Computed values

TiRu (Pm-3m), Re diffusing by the vacancy mechanism, on Ti's site, paired with a vacancy of Ti, rich limits set by the pure elements or spontaneous vacancies, ignoring other compounds / optB86b-vdW on r²SCAN geometries (remark: the same calculation in r2SCAN missed its lab check; may not be converged with the cell's size; diffusion in real samples may be far faster) / Ea for diffusion, equilibrium cv, Ru-rich: 5.24 eV / Ea for diffusion, equilibrium cv, Ti-rich: 6.77 eV